Simulation summary

We ran PBEsol on the Σ7 (21-30) twin boundary in WC-type WC (remark: not checked against measurements) and found that its interfacial energy of the grain boundary is 3.203 J/m2.

We ran RPBE on fcc iridium bicrystal with a Σ3 [1-10] asymmetric tilt boundary joining (22-1) and (001) planes (remark: the same calculation in r2SCAN missed its lab check) and found that its interfacial energy of the grain boundary is 1.275 J/m2.

When the Σ59 (553)[1-10] symmetric tilt grain boundary in fluorite CoSi2 is calculated with RPBE (remark: not checked against measurements; may include another fault beside the boundary; a lower structure may exist; may depend on the cell's size), the interfacial energy of the grain boundary is 1.022 J/m2.

We ran r2SCAN on the asymmetric 12.7° tilt grain boundary about [110], (-6 6 7)/(-7 7 5) in bcc Mo (remark: not checked against measurements) and found that its specific grain boundary energy is 1.39 J/m2.

When the Σ11 (77-1)/(-5-57)[1-10] asymmetric tilt grain boundary in fcc Cu is calculated with r2SCAN (remark: this method missed its lab check; a lower structure may exist; may depend on the cell's size), the specific grain boundary energy is 0.737 J/m2 and the excess volume divided by interface area, δV is 0.22 Å.

When the (223)[1-10] Σ17 STGB in CsCl-structured RhAl is calculated with PBEsol (remark: not checked against measurements), the interfacial energy of the grain boundary is 1.599 J/m2.

When the Σ11 (441)/(-2-25)[1-10] asymmetric tilt grain boundary in bcc W is calculated with r2SCAN (remark: this method missed its lab check), the specific grain boundary energy is 2.847 J/m2 and the excess volume divided by interface area, δV is 0.31 Å.

When the symmetric Σ33 [1-10] (225) tilt GB of fcc-Rh is calculated with PBEsol (remark: the same calculation in r2SCAN missed its lab check; a lower structure may exist), the interfacial energy of the grain boundary is 1.205 J/m2.